According to EV93, ordered Hg0.2Zn0.8S0.2Te0.8 [R3m] has an average electron effective mass of 0.10 m_0.
At the DFT-HSE06 level, a neutral Sc vacancy (V_Sc) (8-fold site) in Mg5Sc3 [Cmmm] (32-atom supercell, Mg-rich conditions) (remark: doubtful: it includes the strain energy of another functional's geometry) shows a ΔEf of 1.0 eV.
At the DFT-PBEsol level, B replacing Si (B_Si) (site 2 of 2) in ZrNb2Si2C5 [P3m1] (substituted fraction x = 1/8) shows a substitution energy E_sub of 2.5 eV.
According to DFT-PBEsol, Cu4C4N4TeSeS2 [Cm] has a directionally averaged hole effective mass (harmonic mean) of 0.483 m_0 and an energy relative to the composition-weighted average of Cu2C2N2SeS and Cu2C2N2TeS in their Pm forms of 1.578 meV/atom.
According to r²SCAN+rVV10, a neutral O vacancy (V_O) (next to 1 Bi, 1 Ir and 1 Sc) in Sc2IrBiO8 [Cmmm] (supercell of 24 atoms) (remark: not the ground state) has a total spin magnetic moment of the cell of 4 Bohr magnetons and a maximum spin magnetic moment on a single atom of 0.946 Bohr magnetons.
According to DFT-PBEsol, Ba2FeGe2O7 [P-42_1m] has a maximum spin magnetic moment on a single atom of 3.324 Bohr magnetons.
According to vdW-DF-C09, the (010) surface of La6C2N [C2/m] (3.6 Å film) has a work function φ of 1.1 eV.
At the DFT-HSE06 level, the (100) facet of InAl5As6 [C2] (6.1 Å thick film) (remark: doubtful: it includes the strain energy of another functional's geometry) shows a γ_surf of 0.8 J m-2.
At the PET-MAD-S 1.6 (machine-learned potential) level, Sn4SiCGe4 [P1] shows a mean atomic volume of 24 A^3/atom.
At the OFR2 level, Bi replacing As (Bi_As) in GeAs2Te4 [R-3m] (25% Bi-doped) shows a calculated maximum gap around the Fermi energy of 0.314 eV and a calculated occupied-unoccupied gap of 0.314 eV.
According to DFT-HSE06, a neutral Sc-on-Ga antisite (site 1 of 4) in ScGa4AlN6 [P3m1] (36-atom cell) has a mean outward relaxation of the nearest neighbours around the defect of 0.110 Å and a maximum atomic displacement in the host lattice of 0.122 Å.
At the DFT-r2SCAN level, Al replacing Ni (Al_Ni) (next to 1 Co, 1 Ge, 7 Ni and 4 Si) in CoNi7Si2Ge2 [Pm] (substituted fraction x = 1/14) shows a unit cell dimension a of 5.059 Å, a b lattice parameter of 3.740 Å, a unit-cell edge length c of 7.163 Å, a mean dopant–neighbour distance over the 13 closest atoms of 2.566 Å and a ΔV/V (per-atom volumes) of 1.916 %.
According to DFT-HSE06, PtSe2 [Pa-3] has a heat of formation of -0.2 eV/atom.
At the DFT-PBEsol level, Ni substituting for Cu in CaCuSn [P4/nmm] (1 in 8) shows a substitution energy E_sub of -0.1 eV.
According to DFT-r2SCAN, Sc4RhGa3 [P4/mmm] has a heat of formation of -0.8 eV/atom.
According to optB88-vdW, a neutral H vacancy (V_H) in Ti3SnH [Pm-3m] (35-atom supercell, referenced to the pure elements) (remark: doubtful: it includes the strain energy of another functional's geometry) has a ΔEf of 1.1 eV.